Calculated properties

Q: What does rev-vdW-DF2 give for tungstenite (tungsten(IV) sulfide) in P6<sub>3</sub>/mmc?
A: The lattice constant a is 3.172 Å, the lattice constant c is 12.40 Å, the density is 7.622 g/cm³, the mean distance to the nearest neighbour is 2.417 Å and the mean spacing of the layers is 6.201 Å.
Experimentally, it has a = 3.154 Å (2H) and a density of 7.75 g/cm³ (2H).

Q: What does LDA give for PdTeSe in P3m1?
A: The density of states within about 0.2 eV of the Fermi level is 0.439 states/eV per atom and the mean Fermi velocity is 5.904 10⁵ m/s.